monoclinic Li<sub>2</sub>Se<sub>6</sub>Sn<sub>3</sub>U (space group C2/m) was studied in r2SCAN+rVV10, where its electron effective mass equals 7.70 m₀.
Within r2SCAN+rVV10, C12H11Br4NO2 (space group P21) is found to have an electron effective mass of 2.80 m₀.
tetragonal Bi<sub>2</sub>Hf<sub>3</sub>Pt<sub>4</sub>Sb<sub>2</sub> (space group I-42m) was studied in r2SCAN, where its electron effective mass equals 0.26 m₀.
triclinic MnNa<sub>4</sub>O<sub>4</sub> (space group P-1) was studied in r2SCAN+U, where its electron effective mass equals 3.30 m₀.
monoclinic FeGa<sub>2</sub>O<sub>6</sub>V (space group C2/c) was studied in r2SCAN+U, where its electron effective mass equals 5.70 m₀.
hexagonal FeN<sub>5</sub>Sr<sub>6</sub> (space group P6<sub>3</sub>/mcm) was studied in r2SCAN, where its electron effective mass equals 3.40 m₀.
trigonal K<sub>2</sub>O<sub>8</sub>P<sub>2</sub>Zr (space group P-3) was studied in r2SCAN, where its electron effective mass equals 7.10 m₀.
Sm3MnGaS7 (space group P63) was studied in r2SCAN, where its electron effective mass equals 2.50 m₀.
Within r2SCAN+rVV10, monoclinic Cl<sub>2</sub>GeIK (space group P2<sub>1</sub>/m) is found to have an electron effective mass of 0.33 m₀.
orthorhombic Cu<sub>2</sub>RbSe<sub>4</sub>Ta (space group Ama2) was studied in r2SCAN+rVV10, where its electron effective mass equals 1.90 m₀.
Within r2SCAN, monoclinic CeCs<sub>2</sub>Li<sub>2</sub>O<sub>4</sub> (space group C2/m) is found to have an electron effective mass of 31.00 m₀.
tetragonal BeCa<sub>2</sub>N<sub>2</sub> (space group I4/mmm) was studied in r2SCAN, where its electron effective mass equals 0.36 m₀.